{"compound": "calcium magnesium nitride", "space_group": "P3̄m1", "method": "GGA-PBE", "directional harmonic mean hole mass ⟨1/mh*⟩⁻¹ [m0]": 0.476}
{"compound": "ordered Cd₀.₅Mg₀.₅Te", "space_group": "R3m", "method": "PBE+D3", "directional harmonic mean hole mass ⟨1/mh*⟩⁻¹ [m0]": 0.261}